{"formula": "Y2C electride", "sg": "R-3m", "case": "+2.25% shear strain between [11-20] and [0001]", "xc": "GGA-PBEsol", "density of states within about 0.2 eV of the Fermi level [states/eV per atom]": 0.927, "mean Fermi velocity [10⁵ m/s]": 2.281, "energy relative to the unstrained cell [meV/atom]": 0.353, "shear stress [GPa]": 0.261}
{"formula": "MoAu5", "sg": "P-62m", "xc": "MACE-MPA-0 (machine-learned potential)", "volume [Å³ per atom]": 17.6}
{"formula": "trigonal PtCo8Nb3", "sg": "P3m1", "case": "under 3 GPa", "xc": "PET-OMat-S (machine-learned potential)", "volume [Å³ per atom]": 12.4}
{"formula": "monoclinic V2ZnO2F8", "sg": "C2/m", "case": "under 1 GPa", "xc": "r2SCANh", "theoretical smallest direct gap [eV]": 4.605}
{"formula": "Cr3Ti4", "sg": "I4/mmm", "xc": "GGA-PBEsol", "theoretical band gap [eV]": 0.00}
{"formula": "hexagonal Co3Si", "sg": "P6_3/mmc", "case": "[1-100] axis strained by +3%, remaining dimensions unchanged", "xc": "r2SCAN meta-GGA", "mean distance to the nearest neighbour [Å]": 2.423, "shortest distance from Co to its first shell of neighbours [Å]": 2.422, "longest distance from Co to its first shell of neighbours [Å]": 2.509}
{"formula": "monoclinic Y3AsS", "sg": "P2_1/m", "xc": "HSE06 hybrid DFT", "density of states within about 0.2 eV of the Fermi level [states/eV per atom]": 0.448}
{"formula": "NiCd8", "sg": "I4/mmm", "xc": "MACE-MPA-0 (machine-learned potential)", "shear modulus (Hill average) [GPa]": 6.77, "Young's modulus (Hill average) [GPa]": 19.50, "elastic constant C11 [GPa]": 59.63, "elastic constant C12 [GPa]": 56.18, "elastic constant C13 [GPa]": 46.00, "elastic constant C33 [GPa]": 73.59}
{"formula": "Pb2CuInO3S", "sg": "P4/nmm", "xc": "r2SCAN meta-GGA", "formation energy [eV per atom]": -1.07}
{"formula": "orthorhombic Zn4PbS4Te", "sg": "Imm2", "xc": "DFT-LDA", "theoretical band gap [eV]": 0.51}
{"formula": "orthorhombic CoAg2W", "sg": "Cmcm", "xc": "MACE-MPA-0 (machine-learned potential)", "remark": "without LO-TO splitting", "highest zone-center phonon frequency [cm⁻¹]": 229}
{"formula": "orthorhombic NiCoFe2Mn", "sg": "Fmm2", "xc": "GGA-PBEsol", "longest distance from Fe to its first shell of neighbours [Å]": 2.425}
{"formula": "cubic Fe2Nb", "sg": "Fd-3m", "xc": "r2SCAN meta-GGA", "elastic constant C44 [GPa]": 98.63, "largest spin moment on one atom [μB]": 2.444, "Poisson's ratio (Hill average)": 0.290, "longitudinal speed of sound in a polycrystal [km/s]": 5.992, "transverse speed of sound in a polycrystal [km/s]": 3.261, "elastic Debye temperature [K]": 453.6}
{"formula": "RbHg2ScTe4", "sg": "I222", "xc": "rev-vdW-DF2", "mean electron effective mass [electron masses]": 0.44}
{"formula": "rhombohedral AgF2H", "sg": "R-3m", "case": "ε_biax = -1% in the (0001) plane", "xc": "GGA-PBEsol", "remark": "without LO-TO splitting", "highest zone-center phonon frequency [cm⁻¹]": 1586}
{"formula": "monoclinic PbBa2SrTe4", "sg": "P2/m", "xc": "GGA-PBEsol", "transverse speed of sound in a polycrystal [km/s]": 1.815, "elastic Debye temperature [K]": 178.5}
{"formula": "monoclinic Pt2SnHfSe8", "sg": "P2/m", "case": "ε_biax = +0.75% in the (001) plane", "xc": "r2SCAN+rVV10", "theoretical band gap [eV]": 0.40}
{"formula": "Ir2I5Br", "sg": "Cm", "xc": "PET-OMat-S (machine-learned potential)", "remark": "doubtful: it includes the strain energy of another functional's geometry", "formation energy [eV per atom]": -0.31}
{"formula": "monoclinic AlCu2Ag", "sg": "Pm", "case": "uniaxial [010] strain of +2.4%", "xc": "GGA-PBEsol", "remark": "doubtful", "energy relative to the unstrained cell [meV/atom]": 1.619}
{"formula": "monoclinic AgSeO2F", "sg": "P2_1/m", "xc": "SevenNet-0 (machine-learned potential)", "remark": "without LO-TO splitting", "highest zone-center phonon frequency [cm⁻¹]": 785}
{"formula": "orthorhombic lead zirconate (PbZrO3)", "sg": "Pbam", "case": "ε_biax = +1% in the (001) plane", "xc": "GW (G0W0@r2SCAN)", "theoretical smallest direct gap [eV]": 3.734}
{"formula": "tetragonal bismuth antimonate (BiSbO4)", "sg": "I4_1/amd", "case": "in the unit cell of BiVO4", "xc": "HSE06 hybrid DFT", "mean electron effective mass [electron masses]": 0.78}
{"formula": "orthorhombic WHf3", "sg": "Immm", "case": "in the unit cell of Ta3W", "xc": "r2SCAN meta-GGA", "theoretical band gap [eV]": 0.00}
{"formula": "tetragonal PbSiP2", "sg": "I-42d", "xc": "DFT-LDA", "volume [Å³ per atom]": 21.5}